Q: What does r²SCAN+rVV10 and r²SCAN give for CuGaSnSe4 in I-4 (remark: signs depend on the cell's orientation)?
A: The piezoelectric modulus d14 is -4.2 pC/N, the piezoelectric modulus d15 is 3.5 pC/N, the piezoelectric modulus d31 is 1.6 pC/N and the piezoelectric modulus d36 is -3.7 pC/N.

Task: estimate the r2SCAN result for CuGe2P3 in Cc (remark: signs depend on the cell's orientation).
Answer: piezoelectric modulus d11 0.5 pC/N, piezoelectric modulus d12 -0.8 pC/N, piezoelectric modulus d13 -0.1 pC/N, piezoelectric modulus d15 2.1 pC/N, piezoelectric modulus d24 2.0 pC/N and piezoelectric modulus d26 -1.7 pC/N

Q: What does r2SCAN give for Ti3SnO8 in P2 (remark: signs depend on the cell's orientation)?
A: The piezoelectric modulus d34 is -1.3 pC/N and the piezoelectric modulus d36 is -7.2 pC/N.

Task: estimate the r2SCAN result for rhombohedral MgAl2TiO6 in R3, No. 146 (remark: signs depend on the cell's orientation).
Answer: piezoelectric modulus d11 -2.6 pC/N, piezoelectric modulus d14 4.0 pC/N, piezoelectric modulus d15 -2.2 pC/N, piezoelectric modulus d22 -0.6 pC/N, piezoelectric modulus d31 -0.3 pC/N and piezoelectric modulus d33 2.1 pC/N